(111) surface of iridium with 25% of its fcc hollows occupied by oxygen in a 2×2 superstructure, C atom (bonded to O and 2 C) of intact adsorbed acetylacetone (enol), adsorbed at a surface density of 0.98 × 10¹⁴ per cm² by RPBE ΔSCF on r2SCAN+rVV10 geometries (remark: its lab check passed, but had no case like this; a bond of the surface opens) → C 1s XPS peak position on a Fermi-referenced binding-energy scale calibrated with one measured line 285.57 eV
the reaction cyclo[C(CH2CH3)(SiH)CHCHCHCH]* → (EtCp)* + SiH* on Ni/Si-terminated NiSi(111) by r2SCAN+rVV10//rev-vdW-DF2 (remark: not checked against measurements; the surface itself rearranges) → ΔE_rxn (species adsorbed separately) -1.23 eV
C on S's site beside C on S's site in the same plane in free-standing monolayer 2H-MoS2 by HSE06 (remark: such values missed their lab check) → (0/+) level relative to the valence band maximum -0.13 eV, (0/+) level's depth below the conduction band minimum 2.36 eV, absolute (+1/0) transition level (vacuum level = 0) -6.51 eV, (-/0) level relative to the valence band maximum 1.50 eV, (-/0) level's depth below the conduction band minimum 0.72 eV, absolute (0/-1) transition level (vacuum level = 0) -4.87 eV
isolated neutral V–Pb diatomic system, lowest electronic state found, head-on collision, vs. center-of-mass energy by scalar-relativistic LDA (remark: not checked against measurements) → classical turning point at 300 eV 0.890 Å, classical turning point at 1000 eV 0.653 Å, classical turning point at 3000 eV 0.4677 Å
molybdenum disilicide [#139], molybdenum self-interstitial (Moᵢ) by PBEsol + dilute-defect thermodynamics (remark: not checked against measurements; a host atom left its site as it relaxed; may not be converged with the cell's size) → low-T effective defect formation energy, E_f^eff, for the on-stoichiometry crystal 8.80 eV
amorphous mixed oxide of indium, gallium and zinc in the atomic proportions 1:1:4, O atom (neighbours Ga at 1.90 Å (which has 4 O), Zn at 2.02 Å (5 O), Zn at 2.07 Å (4 O), Zn at 2.10 Å (5 O); 3.96 Å from the defect) at an O vacancy (charge 0; the missing O was bonded to 1 In, 1 Ga and 1 Zn; nearest metals Ga at 1.4 Å, Zn at 1.5 Å, In at 2.8 Å, Ga at 3.3 Å and Zn at 3.5 Å) by r2SCAN with half a core hole (remark: such values missed their lab check; a learned potential made the glass) → ΔE_onset (O K-edge XAS, relative to the same atom without the defect) -0.26 eV, defect-induced shift of the same atom's O K-edge absorption centroid -0.23 eV
Al(CH3CH(CH2)CH3)2Cl adsorbed on Al-terminated θ-CuAl2(001) by rev-vdW-DF2 → minimum Al-Al bond length between adsorbate and surface 2.83 Å, d(Cl_ads–Al_surf), shortest 2.39 Å, intra-adsorbate Al–C bond length 2.00 Å, d_max(C-C) within the adsorbate 1.54 Å, intra-adsorbate Al–Cl bond length 2.33 Å
single Mo adatom on a free-standing pristine 1T-SnS₂ monolayer, at its adsorption site by r2SCAN+rVV10 (remark: the spin state depends on the k-mesh) → μ_Mo (Hirshfeld) 1.93 Bohr magnetons, total magnetisation 4 Bohr magnetons
gaseous SnF4(NHMe2)⁻, doublet, anion of: (dimethylamine)tetrafluorotin by ωB97X-D3(BJ) → shortest centre–ligand Sn–F bond distance 2.019 Å, center-to-ligand d_max(Sn–F) 2.040 Å, Sn–N interatomic distance 2.302 Å, smallest angle subtended at tin by two bonded fluorine atoms 88 deg, widest angle at tin between two Sn–F bonds 163 deg, narrowest F–Sn–N angle 77 deg
amorphous Al₂O₃ with 7.2 OH/nm², reaction [C2H3O2]* + Mo(PhEt)2 → [C2H3O2]Mo(PhEt)* + PhEt (Mo(PhEt)2 = bis(ethylbenzene)molybdenum) at a full inhibitor layer of acetic acid (bound by AcOH + OH* → C2H3O2* + H2O; 5.4 per nm²), supercell area of 1.11 nm² by HSE06-D3(BJ)//r2SCAN+rVV10 (remark: not checked against measurements; an unconfirmed saddle; one patch of a glass that a learned potential made; the reference layer relaxed to a lower form; the slab has a lower form) → energy of the transition state with respect to the separated reactants 0.78 eV, barrier height measured from the adsorbed state 1.57 eV
gas-phase dissociation CuCp(SMe2) → CuCp + Me2S by B2GP-PLYP-D3(BJ)//ωB97X-D3(BJ) (remark: not checked against measurements) → bond cleavage energy at 0 K 1.74 eV
CH₃C(C)CC(CH)CH₂(ads) → CH₂C(C)CC(CH)CH₂(ads) + H(ads) on the Ru(101̄5) surface by r2SCAN+rVV10//rev-vdW-DF2 (remark: not checked against measurements) → ΔE_rxn (species adsorbed separately) -0.49 eV
O-precovered Mo(110) (θ = 0.5 ML, threefold hollows, 2×1 structure), reaction SiMe3(NMe2) → SiMe3* + NMe2* (SiMe3(NMe2) = (dimethylamino)trimethylsilane), lateral cell area 1.12 nm², under 10 Pa of gas by transition-state theory on r2SCAN+rVV10 (remark: this method missed its lab check on sticking probabilities; the product can fall back, so it assumes a further step that takes 1 s) → log10(r_net / s⁻¹) per site at 150 °C, competing reactions neglected 0.0, log10(r_net / s⁻¹) per site at 250 °C, competing reactions neglected -0.7, log10(r_net / s⁻¹) per site at 350 °C, competing reactions neglected -2.1, log10(r_net / s⁻¹) per site at 450 °C, competing reactions neglected -3.9
gaseous SiF3(SH), name: trifluoro(sulfanyl)silane by binary-encounter-Bethe (BEB) theory on Hartree-Fock orbitals with an ωB97M-V threshold (remark: not checked against measurements) → peak electron-impact TICS 8.04 Å², electron energy at the ionization cross section maximum 94 eV
free-standing wurtzite (P6_3mc) AlN(101̄0) slab with 6 cation layers, 2×1 slab, coverage of 2 HF per 31 Å² on each face by one-shot HSE06 on r2SCAN+rVV10 orbitals and geometries (remark: not checked against measurements; sensitive to the arrangement of H; the k-mesh can miss a band edge) → E_vac − E_CBM(bulk) averaged over both faces 3.44 eV
wurtzite AlN with Zn on 25% of the cation sites and Ge on 25% of the cation sites, stress-free, one quasi-random Al24Zn12Ge12N48 cell, single domain by LDA (remark: the same calculation in r2SCAN+rVV10 missed its lab check) → d33 3.8 pm/V, d31 -1.9 pm/V, d15 -3.8 pm/V, effective thin-film piezoelectric constant d33,f, clamped in plane, along c 2.74 pm/V
reduced-density amorphous InGaZnO₄ (ρ = 5.24 g cm⁻³), O atom (bonded to 2 In and 2 Zn; to 2 In and 1 Zn without the defect; 2.85 Å from the defect) at an O vacancy holding one H (charge -1; as H on metal; the missing O was bonded to 2 In and 2 Zn; nearest metals In at 1.5 Å, In at 2.1 Å, Zn at 2.5 Å, Zn at 2.6 Å and Ga at 3.9 Å) by LAK on r2SCAN geometries (remark: such values missed their lab check; a learned potential made the glass; metals trap two of the electrons, and in HSE06 such forms are almost never as stable as charge +1) → electric quadrupole coupling constant C_Q of the O-17 nucleus 2.23 MHz
alpha-quartz SiO2 [P3221], P on Si's site, charge 0, spin 1/2, about C2 symmetry, nucleus: Si with 4 O at 1.61 Å, 4.63 Å from the atom with the most spin by DD-PBE0 on HSE06 geometries (remark: this charge is never the stable one) → local spin population from Voronoi analysis 0.000 electrons
the reaction Al(N(CH3)2)(CH3)* → Al(N(CH3)2)* + CH3* on Al-terminated Al3Ti(110) by harmonic transition-state theory on r2SCAN+rVV10//rev-vdW-DF2 (remark: the same calculation in rev-vdW-DF2 missed its lab check on barriers) → log10 of the forward rate coefficient in s⁻¹ at 200 °C 0.0, log10 of the forward rate coefficient in s⁻¹ at 300 °C 2.2, log10 of the forward rate coefficient in s⁻¹ at 400 °C 3.8, log10 of the backward rate constant in site⁻¹ s⁻¹ at 300 °C and unit coverages 11.1
aqueous conversion of [Ga(C10H12N2O8)]⁻ (distorted octahedral, singlet, ligand bound by 2 amine N and 4 carboxyl O) to [Ga(C10H12N2O8)(H2O)]⁻ (octahedral, singlet, ligand bound by 2 amine N and 3 carboxyl O), balanced by liquid water; ligand, in any protonation state: ethylenediaminetetraacetate by PBE0-D3(BJ)/SMD//B3LYP-D4 with no outer waters (remark: not checked against measurements) → Gibbs energy change under standard-state conditions at 25 °C 22.0 kJ/mol
α-AlF₃(011̄2), five-coordinated site, reaction AlI2* + F* + HI(g) → AlI3* + HF(g) at a top Al atom (originally bonded to 5 F), cell area 1.92 nm² by HSE06-D3(BJ)//r2SCAN+rVV10 (remark: not checked against measurements; a state may be metastable) → reaction energy of the ligand's uptake 1.34 eV
dissociative (e,2e) reaction of gas-phase SiCl₂(OSiH₃) leading to neutral SiCl(OSiH₃) and the Cl⁺ ion by r2SCAN-D4//ωB97X-D3(BJ) (remark: not checked against measurements) → thermochemical threshold at 0 K 16.12 eV
isolated slab with 6 metal-atom layers built from bulk P21/c Hf₀.₅Zr₀.₅O₂ in the (1̄11) orientation, Hf and Zr in alternate planes, bare, doped with 1 Ti for Hf per 44 Å² cell, dopants in the second cation layer by LDA on r2SCAN+rVV10 geometries (remark: the same calculation in r2SCAN+rVV10 missed its lab check) → energy of Ti segregation from the film's central layers (negative if exothermic) 0.026 eV per Ti
planar-constrained hexagonal h-GaN with 25% of the cations replaced by Mg and 12.5% by Nb, cell and ions relaxed to zero stress, single Ga₃₀Mg₁₂Nb₆N₄₈ SQS cell by HSE06 on r2SCAN+rVV10 geometries (remark: this method missed its lab check) → calculated electronic band gap (counting any defect levels) 1.96 eV
beta-Pd₃Mg by RPBE + Boltzmann transport with electron-phonon scattering (remark: the same calculation in r2SCAN missed its lab check on Hall coefficients for a constant mean free path) → ordinary low-field Hall coefficient R_H at 295 K (negative for electrons) -1.57 ×10⁻¹⁰ m³/C, lattice-scattering-limited Hall mobility at 295 K 17 cm²/(V s)
diamond cubic silicon, tantalum substitutional (Ta(Si)), charge 0, spin 1/2, about D2d symmetry, nucleus: Ta with 4 Si at 2.51 Å, part of the defect and with the most spin by DD-PBE0 on HSE06 geometries (remark: transition-metal guests' couplings missed their lab check; the orbital term is left out, and may be large; the isotropic part lacks core polarization) → dipolar hyperfine coupling constant of ¹⁸¹Ta (T in A∥ = a_iso + 2T) -40.1 MHz
indium zinc oxide (amorphous, 1 In per 1 Zn), O atom (neighbours Zn at 1.93 Å (which has 4 O), Zn at 1.99 Å (4 O), In at 2.10 Å (6 O), In at 2.24 Å (6 O)), quenched, defect-free, sample ID 4, 1 eV broadening applied, energy calibrant: measured ZnO peak by r2SCAN with half a core hole (remark: such values missed their lab check; a learned potential made the glass) → rising-edge energy at 0.25 Mb in the O K-edge absorption spectrum 531.70 eV, absorption-weighted mean photon energy ⟨E⟩ at the O K edge from 528 to 548 eV 538.85 eV, O K-edge XAS peak position (1st of 2 peaks) 534.8 eV, O K-edge absorption peak energy (2nd of 2 peaks) 539.1 eV
Zn at the Mo(001)/TiN(001) coincidence interface, substitution at the most open Mo site, coverage one solute per 0.79 nm², 8 and 9 surface cells matched, relative rotation 45°, TiN strained -0.7% and -0.7% by r2SCAN (remark: not checked against measurements; an idealized interface, with no sites tried inside the TiN) → energy of the segregated solute minus that of the solute on a substitutional site in bulk Mo 0.32 eV
gaseous NEtMe⁻, singlet, anion of: ethylmethylaminyl radical by ωB97X-D3(BJ) → least positive CH₃ fragment charge (Hirshfeld) -0.23 e, most positive Hirshfeld charge on a single CH₃ group -0.13 e, total Hirshfeld charge of the CH₂ moiety -0.16 e, Hirshfeld atomic charge of N -0.48 e
gaseous SnMe3(NHMe), name: trimethyl(methylamido)tin by ωB97M-V//ωB97X-D3(BJ) (remark: the ion is at best metastable) → Sn 5p contribution to the orbital occupied by the extra electron at the optimized anion geometry 36 %, Sn 5s contribution to the orbital occupied by the extra electron at the optimized anion geometry 16 %, N 2p contribution to the orbital occupied by the extra electron at the optimized anion geometry 15 %, C 2p contribution to the orbital occupied by the extra electron at the optimized anion geometry 12 %, H 1s contribution to the orbital occupied by the extra electron at the optimized anion geometry 6 %, C 2s contribution to the orbital occupied by the extra electron at the optimized anion geometry 4 %
the gas-phase ion-pair formation e⁻ + IrCp(C2H4) → Ir(C2H4)⁺ + Cp⁻ + e⁻ by B2GP-PLYP-D3(BJ)//ωB97X-D3(BJ) (remark: not checked against measurements) → thermochemical threshold at 0 K 9.86 eV
the gas-phase reaction Ru(dmae)2 → Ru(dmae) + dmae, dmae: 2-dimethylaminoethoxo by PBE0-D3(BJ) (remark: not checked against measurements; a ground state's spin is unsure) → reaction enthalpy for bond cleavage at 298 K 483.6 kJ/mol, reaction entropy at 298 K and 1 bar 224 J/(mol K)